Simulation summary

Q: What does PBEsol on rescaled r2SCAN geometries give for O at a vacancy trap on the N sublattice of TaN (P-6m2, no. 187) (remark: not checked against measurements)?
A: The base-10 logarithm of the number of vacancies per host atom needed to bind half of the oxygen atoms at 100 °C is -81.0, the base-10 logarithm of the number of vacancies per host atom needed to bind half of the oxygen atoms at 400 °C is -45.2 and the base-10 logarithm of the number of vacancies per host atom needed to bind half of the oxygen atoms at 800 °C is -28.7.